- O5 Pb2 Tl2 Zr1 (space group C2/m, No. 12): r²SCANh, of the electrons alone, at long wavelengths birefringence δ 0.169, refraction index 2.597
- ordered Hg0.5Zn0.5SnP2 (space group I-42m, No. 121), temperature: 600, bands: hse06, carriers: holes, doping: 19: r²SCAN's bands fitted to HSE06's (with spin-orbit coupling) bandgap of the input band structure (HSE06 with SOC) 0.80 eV
- Pd3CuZn5 (space group P-31m), (11-21) surface: r2SCAN meta-GGA surface formation energy 1.35 J/m²
- Mn1 N1 Sb1 Th1 (space group P4/nmm, No. 129), temperature: 300: Boltzmann equation in r²SCAN mean relative phonon linewidth at 300 K (r2SCAN) 0.9 %, coherence fraction κ_C/(κ_P + κ_C) at 300 K from r2SCAN BTE calculations 0.98 %
- O8 Sn3 Zr1 (space group Pmmm, No. 47), temperature: 300, grain: 1000: r2SCAN meta-GGA highest principal lattice thermal conductivity (LTC) at 300 K from an r2SCAN phonon BTE calculation 42.34 W m-1 K-1, mean κ_lat at 300 K with no phonon–isotope scattering (r2SCAN phonon BTE) 33.13 W m-1 K-1, four-phonon contribution to the total scattering rate of heat-carrying phonons at 300 K (BTE, r2SCAN) 4.0 %, Λ at κ_cum/κ_L = 0.5 (r2SCAN phonon BTE, 300 K) 68.9 nm, lattice thermal conductivity along the a axis at 300 K from the Boltzmann transport equation with r2SCAN 27.20 W m-1 K-1, phonon thermal conductivity along b at 300 K from r²SCAN Boltzmann transport calculations 26.31 W m-1 K-1
- LiCuBe6Al (space group R3m): r2SCAN meta-GGA ρ(300 K) for 8 nm × 8 nm wire (r2SCAN, SOC-corrected where applicable) 33.6 micro-ohm cm, Drude relaxation time at 300 K (r2SCAN, with any spin-orbit correction) 17.4 fs, ρ_ph(77 K) from Ziman's formula (r2SCAN, with any SOC correction) 0.81 micro-ohm cm, Drude plasma frequency from r2SCAN, SOC-corrected where applicable 4.13 eV, phonon-limited (1/ρ)(dρ/dT) at T = 300 K 0.521 % per K, r2SCAN electrical resistivity anisotropy ratio (max/min, including any SOC correction) 1.39
- cadmium metastannate (CdSnO3) (space group Pnma, No. 62): r2SCAN meta-GGA crystallographic density D_x 7.65 g cm⁻³, energy relative to competing phases 9 meV per atom, E_coh per atom 4.21 eV atom⁻¹ [experimental value: density = 7.615 g/cm³ (perovskite type, X-ray cell volume)]
- germanium disulfide (GeS2) (space group P4_2/nmc, No. 137): r2SCAN meta-GGA high-frequency dielectric constant ε_∞ 5.63